First-principles data

HSE06 on r²SCAN geometries run on amorphous InGaZnO4 of low density (5.53 g/cm³), O atom (neighbours Ga at 2.10 Å (which has 4 O), In at 2.13 Å (5 O), In at 2.13 Å (6 O), In at 2.19 Å (6 O); 3.84 Å from the defect) at interstitial H (charge -1; as H on metal; nearest metals Ga at 1.7 Å, Zn at 1.8 Å, Zn at 2.1 Å, Zn at 3.3 Å and Ga at 3.7 Å) (remark: such values missed their lab check; a learned potential made the glass; usually not the lowest form at this charge; includes a lasting rearrangement of the glass) finished: C_Q (e²qQ/h) of ¹⁷O = -1.95 MHz, EFG asymmetry parameter η = 0.55